Computed values

1. TaNi (space group No. 129), (001) face, 5.8 Å film: r2SCAN average nearest-neighbor distance 2.531 Å, film thickness t from the outermost nuclear positions 3.803 Å, shortest interatomic distance d$_{min}$ 2.531 Å
2. Mg4CdTe5 (space group R3m), (11-20) surface, 6.8 Å film: HSE06 average nearest-neighbor distance 2.747 Å, film thickness t from the outermost nuclear positions 5.020 Å, shortest interatomic distance d$_{min}$ 2.720 Å
3. TaRh (space group No. 51), (001) face, 4.8 Å film: PBEsol average nearest-neighbor distance 2.682 Å, film thickness t from the outermost nuclear positions 2.780 Å, shortest interatomic distance d$_{min}$ 2.682 Å
4. Zr$_{2}$Ni$_{7}$ (space group No. 12), (001) face, 17.9 Å film: r2SCAN average nearest-neighbor distance 2.445 Å, film thickness t from the outermost nuclear positions 15.99 Å, shortest interatomic distance d$_{min}$ 2.325 Å
5. WGe2 (space group Pnma), (100) surface, 6.4 Å film: r2SCAN average nearest-neighbor distance 2.576 Å, film thickness t from the outermost nuclear positions 5.323 Å, shortest interatomic distance d$_{min}$ 2.559 Å
6. Ti$_{2}$Co$_{7}$ (space group No. 69), (001) face, 5.8 Å film: PBEsol (remark: doubtful) average nearest-neighbor distance 2.388 Å, film thickness t from the outermost nuclear positions 4.027 Å, shortest interatomic distance d$_{min}$ 2.192 Å
7. Mg$_{7}$InSn$_{2}$ (space group No. 139), (100) face, 4.8 Å film: r2SCAN average nearest-neighbor distance 2.925 Å, film thickness t from the outermost nuclear positions 4.348 Å, shortest interatomic distance d$_{min}$ 2.894 Å
8. Hg$_{4}$TeSO$_{8}$ (space group No. 3), two-dimensional (2D) nanosheet, 2 layers: r²SCAN+D3(BJ) average nearest-neighbor distance 1.806 Å, geometric thickness (center to center of the outermost atoms) 10.36 Å, average spacing between neighboring layers 4.649 Å
9. Sr$_{2}$BiF$_{2}$ (space group No. 139), (101) face, 7.8 Å film: r2SCAN average nearest-neighbor distance 2.588 Å, film thickness t from the outermost nuclear positions 6.203 Å, shortest interatomic distance d$_{min}$ 2.352 Å
10. Ag3Cu2 (space group P4/mmm), (110) surface, 8.0 Å film: r2SCAN average nearest-neighbor distance 2.607 Å, film thickness t from the outermost nuclear positions 6.226 Å, shortest interatomic distance d$_{min}$ 2.402 Å
11. ordered PbSe$_{0.5}$Te$_{0.5}$ (space group No. 12), (010) face, 11.1 Å film: HSE06 average nearest-neighbor distance 2.998 Å, film thickness t from the outermost nuclear positions 9.245 Å, shortest interatomic distance d$_{min}$ 2.909 Å
12. Fe4Pt5 (space group I4/mmm), (110) surface, 22.7 Å film: r2SCAN average nearest-neighbor distance 2.638 Å, film thickness t from the outermost nuclear positions 20.91 Å, shortest interatomic distance d$_{min}$ 2.597 Å
13. ordered Sr$_{0.5}$Ca$_{2.5}$Zn$_{2}$ (space group No. 123), (110) face, 10.4 Å film: r2SCAN average nearest-neighbor distance 3.137 Å, film thickness t from the outermost nuclear positions 9.268 Å, shortest interatomic distance d$_{min}$ 3.013 Å
14. V$_{2}$Pd$_{3}$ (space group No. 63), (001) face, 4.3 Å film: r2SCAN average nearest-neighbor distance 2.419 Å, film thickness t from the outermost nuclear positions 2.299 Å, shortest interatomic distance d$_{min}$ 2.259 Å
15. CuAl2Se3I (space group Cm), (010) surface, 9.7 Å film: r2SCAN average nearest-neighbor distance 2.357 Å, film thickness t from the outermost nuclear positions 9.119 Å, shortest interatomic distance d$_{min}$ 2.245 Å
16. Zr$_{2}$Ag$_{3}$ (space group No. 139), (110) face, 4.7 Å film: r2SCAN average nearest-neighbor distance 2.840 Å, film thickness t from the outermost nuclear positions 2.453 Å, shortest interatomic distance d$_{min}$ 2.822 Å
17. NaLiZnTe2 (space group P3m1), (11-20) surface, 8.8 Å film: HSE06 average nearest-neighbor distance 2.727 Å, film thickness t from the outermost nuclear positions 7.266 Å, shortest interatomic distance d$_{min}$ 2.553 Å
18. Mn$_{2}$ZnC (space group No. 166), (11-20) face, 8.4 Å film: PBEsol average nearest-neighbor distance 2.058 Å, film thickness t from the outermost nuclear positions 7.092 Å, shortest interatomic distance d$_{min}$ 1.857 Å
19. Mg$_{2}$Ag$_{2}$In, (100) thin film, about 8 Å thick (on the ordered crystal's own axes), with Hg for the outermost Ag: PBEsol average nearest-neighbor distance 2.843 Å, geometric thickness (center to center of the outermost atoms) 6.539 Å, d$_{NN}$ between a substituted site and the rest of the film 2.958 Å
20. Rh$_{3}$Ni (space group No. 221), (111) face, 6.4 Å film: PBEsol average nearest-neighbor distance 2.580 Å, film thickness t from the outermost nuclear positions 4.202 Å, shortest interatomic distance d$_{min}$ 2.569 Å
21. Ca$_{2}$Cu$_{3}$Ga (space group No. 194), (10-10) face, 4.6 Å film: r2SCAN average nearest-neighbor distance 2.625 Å, film thickness t from the outermost nuclear positions 3.437 Å, shortest interatomic distance d$_{min}$ 2.371 Å
22. Cs$_{2}$TlRuF$_{6}$ (space group No. 225), (110) face, 6.5 Å film: r2SCAN average nearest-neighbor distance 2.237 Å, film thickness t from the outermost nuclear positions 5.082 Å, shortest interatomic distance d$_{min}$ 1.942 Å
23. Ti2MoPd (space group Fm-3m), (110) surface, 4.4 Å film: r2SCAN average nearest-neighbor distance 2.543 Å, film thickness t from the outermost nuclear positions 2.162 Å, shortest interatomic distance d$_{min}$ 2.520 Å
24. Mg$_{5}$Zr$_{4}$ (space group No. 139), (101) face, 7.6 Å film: r2SCAN average nearest-neighbor distance 2.983 Å, film thickness t from the outermost nuclear positions 6.189 Å, shortest interatomic distance d$_{min}$ 2.885 Å